Simulation summary

According to PBEsol, Ti2AlC MAX phase (P6_3/mmc, no. 194) (remark: not checked against measurements) has a product ρλ of resistivity and mean free path (constant mean free path, along a) of 12.4 ×10⁻¹⁶ Ω m², a product ρλ of resistivity and mean free path (constant mean free path, along c) of 54.9 ×10⁻¹⁶ Ω m² and a product ρλ of resistivity and mean free path (constant mean free path, averaged over directions) of 16.8 ×10⁻¹⁶ Ω m².
At the r2SCAN level, La5Pb3P (P6_3/mcm, no. 193) (r2SCAN structure) (remark: its Fermi surface is small, so slight doping could change this greatly) shows a product ρλ of resistivity and mean free path (constant mean free path, along a) of 326 ×10⁻¹⁶ Ω m², a product ρλ of resistivity and mean free path (constant mean free path, along c) of 251 ×10⁻¹⁶ Ω m² and a product ρλ of resistivity and mean free path (constant mean free path, from the conductivity's mean over directions) of 297 ×10⁻¹⁶ Ω m².
According to PBEsol, Fe2P-type Pd2Ge (r2SCAN structure) has a product ρλ of resistivity and mean free path (constant mean free path, along a) of 20.6 ×10⁻¹⁶ Ω m², a product ρλ of resistivity and mean free path (constant mean free path, along c) of 13.3 ×10⁻¹⁶ Ω m² and a product ρλ of resistivity and mean free path (constant mean free path, from the conductivity's mean over directions) of 17.4 ×10⁻¹⁶ Ω m².
According to RPBE, β-tungsten monoboride (Cmcm, no. 63) (remark: not checked against measurements) has a product ρλ of resistivity and mean free path (constant mean free path, along a) of 8.67 ×10⁻¹⁶ Ω m², a product ρλ of resistivity and mean free path (constant mean free path, along b) of 7.60 ×10⁻¹⁶ Ω m², a product ρλ of resistivity and mean free path (constant mean free path, along c) of 5.80 ×10⁻¹⁶ Ω m² and a product ρλ of resistivity and mean free path (constant mean free path, averaged over directions) of 7.15 ×10⁻¹⁶ Ω m².